DFT results

DFT (r2SCAN) run on Al adatom on Al/Ni-terminated D513 Ni2Al3(11-20), ideal cut (remark: this method missed its lab check on pure metals' adatoms; its lowest form is Al on Ni's site plus Ni adatom; this ideal face wouldn't be stable in equilibrium) finished: migration energy barrier in the [001] direction = 0.58 eV, saddle-point energy for migration along [001] relative to the path's lowest metastable state = 0.55 eV, Em⊥, migration barrier perpendicular to the [001] direction = 1.12 eV, transition-state energy above the lowest-lying metastable state on the migration path across [001] = 1.08 eV
RPBE run on the Cu vacancy on fcc Cu(331), in a larger cell of 180 sites, ideal cut (remark: the same calculation in r2SCAN missed its lab check on pure metals' adatoms) finished: migration energy barrier in the [-110] direction = 0.54 eV, Em⊥, migration barrier perpendicular to the [-110] direction = 1.09 eV